First-principles data

Within PET-OMAD-S (machine-learned potential), Pt2GaSb in Pmn2_1 ((001) biaxial strain, ε = -1.2%) is found to have an energy relative to the unstrained cell of 2.842 meV/atom and a mean in-plane stress, positive in tension of -2.149 GPa. Mg3ZnS4 in Pm-3m (-2.25% biaxial strain in the (001) plane, other dimensions held) was studied in DFT (PBEsol) (remark: doubtful), where its lowest optical phonon at the zone centre (negative if imaginary) equals 26.79 cm⁻¹. ordered Nb0.5Ta0.5Mo in Fm-3m was studied in DFT (PBEsol), where its elastic constant C44 equals 73.71 GPa, its Drude plasma energy (mean over directions) equals 8.260 eV, its resistivity times mean free path, ρλ (mean over directions) equals 6.510 10⁻¹⁶ Ω m², its Poisson's ratio (Hill average) equals 0.332, its longitudinal speed of sound in a polycrystal equals 5.540 km/s and its transverse speed of sound in a polycrystal equals 2.778 km/s. Pt3Al7 in Im-3m ((110) biaxial strain, ε = -1%) was studied in PET-MAD-S 1.6 (machine-learned potential), where its volume equals 16.8 Å³ per atom. CoAl in R-3m (R-3m-type ordering) was studied in optB88-vdW, where its net magnetic moment equals 0.31 μB per atom. Within MACE-MPA-0+D3(BJ) (machine-learned potential), ordered Ga0.5Al1.5O3 in R-3 ((0001) biaxial strain, ε = -1%) is found to have a volume of 9.3 Å³ per atom. InGaAlP3 in P3m1 (-0.75% uniaxial strain parallel to [1-100]) was studied in DFT (PBE), where its energy relative to the unstrained cell equals 0.456 meV/atom and its uniaxial stress, positive in tension equals -0.815 GPa. Within DFT (PBEsol), NbTi3Si2Ge2 in Pmmm is found to have a formation energy of -0.51 eV per atom. Within DFT (PBEsol), a 2D slab of YOCl is found to have a mean in-plane Young's modulus of the sheet of 111.4 N/m. Within GFN1-xTB (tight binding), Ga2Al2PAs3 in P-4m2 ((001) biaxial strain, ε = -0.5%) is found to have a volume of 22.5 Å³ per atom. RbTl2Bi in Fm-3m (+1.6% biaxial strain in the (001) plane, other dimensions held) was studied in DFT (PBE), where its mean distance to the nearest neighbour equals 3.629 Å, its shortest distance from Bi to its first shell of neighbours equals 3.629 Å and its longest distance from Bi to its first shell of neighbours equals 3.629 Å. Fe2CoPt in P4mm was studied in DFT (PBE), where its density of states within about 0.4 eV of the Fermi level equals 0.770 states/eV per atom, its spin polarisation near the Fermi level equals -49.55 % and its largest spin moment on one atom equals 2.942 μB. ordered CaSe0.75Te0.25 in Cm was studied in DFT (PBEsol), where its mean electron effective mass equals 0.30 electron masses. A 2D slab of ordered Sn0.5Ge0.5S2 (+2% in-plane uniaxial strain perpendicular to the shortest lattice vector) was studied in HSEsol, where its computed smallest direct gap equals 1.989 eV. CaCdCo4O8 in F-43m was studied in DFT (PBE), where its volume equals 10.8 Å³ per atom. NaLaTi2O6 in I-42m (shear strain of +3% between the [110] and [001] directions) was studied in DFT (PBEsol) (remark: doubtful), where its mean electron effective mass equals 0.79 electron masses.